## Na2Pd3O4 (space group Immm, orthorhombic), neutral vacant Na site (VNa), supercell size: 36 atoms
DFT-r2SCAN results
average outward movement of the atoms coordinating the defect site: 0.023 Å
maximum displacement of a host atom from its unrelaxed position: 0.124 Å